Simulation summary

| Crystal | Symmetry | Method | VB-edge spin splitting Δ<sub>v</sub> from r2SCAN [meV] | CBM spin splitting (r2SCAN) [meV] | r2SCAN VBM valley splitting [meV] |
|---|---|---|---|---|---|
| monoclinic ordered Hg<sub>0.5</sub>Zn<sub>0.5</sub>As<sub>2</sub> | C2, No. 5 | r2SCAN with spin-orbit coupling | 101 | 37 | 101 |